Calculated properties

Calculations on a neutral Zr-on-Sb antisite in Zr6GeSb2 (space group P31m) (27-atom cell, from the pure elements) with r²SCAN yield a formation energy of 3.96 eV.

Calculations on a neutral Sb vacancy (site 1 of 4) in Sb8Se3 (space group C2/m) (44-atom cell, Se-rich) with r2SCAN+rVV10 (remark: doubtful: it includes the strain energy of another functional's geometry) yield a formation energy of 1.14 eV.

Calculations on a neutral W-on-Ta antisite defect in intermetallic Ta$_{3}$W$_{4}$Mo (space group R3) (32-atom cell, from the pure elements) with HSE06 (remark: doubtful: it includes the strain energy of another functional's geometry) yield a formation energy of 0.23 eV.

With r2SCAN+rVV10, we obtain for a neutral O interstitial in rubidium manganese bromide Rb$_{4}$MnBr$_{6}$ (space group R$\bar{3}$c) (44-atom cell, from the pure elements) (remark: doubtful: it includes the strain energy of another functional's geometry) a formation energy of 0.52 eV.

Calculations on a neutral Co-on-Pu antisite defect in plutonium cobalt silicide PuCo$_{2}$Si$_{2}$ (space group Fmmm) (30-atom cell, from the pure elements) with PBEsol yield a formation energy of 3.42 eV.

With r²SCAN, we obtain for a neutral Ir monovacancy (site 2 of 2) in intermetallic VMoIr$_{6}$ (space group P$\bar{6}$m2) (24-atom cell, from the pure elements) a formation energy of 2.70 eV.

Calculations on a neutral As monovacancy (site 1 of 2) in ordered NbAs$_{0.25}$P$_{0.75}$ (space group Pmm2) (32-atom cell, from the pure elements) with AM05 (remark: doubtful: it includes the strain energy of another functional's geometry) yield a formation energy of 4.05 eV.

Calculations on a neutral Au monovacancy in intermetallic TiFe$_{4}$Au (space group F$\bar{4}$3m) (24-atom cell, from the pure elements) with PBEsol (remark: doubtful) yield a formation energy of 3.19 eV.

Calculations on a neutral native Ga interstitial in intermetallic SrAuZn$_{2}$Ga (space group I4mm) (25-atom cell, from the pure elements) with r²SCAN yield a formation energy of 1.50 eV.

With PET-MAD-S 1.6 (machine-learned potential), we obtain for a neutral Al vacancy (site 3 of 3) in La2Cu3ZnAl4 (space group P-4m2) (30-atom cell, from the pure elements) a formation energy of 1.55 eV.

Calculations on a neutral B interstitial in calcium rhodium arsenide Ca$_{2}$Rh$_{3}$As (space group R$\bar{3}$m) (24-atom cell, from the pure elements) with PET-MAD-S 1.6 (machine-learned potential) yield a formation energy of 1.23 eV.

Calculations on a neutral Si monovacancy (site 2 of 5) in SnSi$_{5}$C$_{4}$Ge$_{2}$ (space group Pm) (24-atom cell, from the pure elements) with PBEsol yield a formation energy of 0.17 eV.